{"compound": "Nb5Al(010) surface", "space_group": "Cmmm", "system": "film thickness 20.4 Å", "method": "BEEF-vdW", "calculated band gap [eV]": 0.00}
{"compound": "Ca3CoRhO6", "space_group": "R-3c", "system": "neutral Ca-on-Co antisite, 44-atom cell", "method": "LDA", "density of states within about 0.4 eV of the Fermi energy [states/eV per atom]": 0.482, "spin polarisation near the Fermi level [%]": -31.22, "net magnetic moment of the simulation cell (spin only) [μ_B]": 8.985, "largest atomic spin magnetic moment [μ_B]": 2.670}
{"compound": "CaCu4Zn4", "space_group": "I4/m", "system": "(101) surface, 15.1 Å film", "method": "r²SCAN+D3(BJ)", "density of states within about 0.2 eV of the Fermi energy [states/eV per atom]": 0.390}
{"compound": "Nb2IrRh", "space_group": "P4/mmm", "method": "r2SCAN", "density of states within about 0.4 eV of the Fermi energy [states/eV per atom]": 0.788}
{"compound": "NaCd4As3", "space_group": "R-3m", "system": "Al substituting for Cd (3-fold site), 1 in 16", "method": "r2SCAN", "density of states within about 0.4 eV of the Fermi energy [states/eV per atom]": 0.134}
{"compound": "Ta7In", "space_group": "Cmmm", "system": "Hg substituting for In, 16.7% Hg", "method": "r2SCAN", "a-axis lattice constant [Å]": 6.594, "unit-cell edge length b [Å]": 13.11, "lattice parameter c [Å]": 3.399, "average nearest-neighbor distance at the 14-coordinate dopant site [Å]": 3.114, "relative change in mean atomic volume [%]": -0.255}
{"compound": "Sn3InGe11C3", "space_group": "P1", "system": "close dopant pair", "method": "PBEsol", "density of states within about 0.4 eV of the Fermi energy [states/eV per atom]": 0.234}
{"compound": "Cd3Se2Te(010) surface", "space_group": "Imm2", "system": "film thickness 6.6 Å", "method": "PBEsol", "surface energy γ [J m-2]": 0.36}